Simulation summary

r²SCAN molecular dynamics predicts that the recoil ejection of SiCl from the surface of Si(111) with an on-top H monolayer (one per top Si) in which Cl replaces H at an areal density of 5.2 nm⁻² (1.15 nm² cell, 0 K, one simulation of a 8.998 eV kick along the outward normal to the whole SiCl unit, which is anchored by 3 Si-Si bonds and whose Si sits 2.07 Å below the top atom) has a net rise of the SiCl over the first 129.84 fs of 3.50 Å.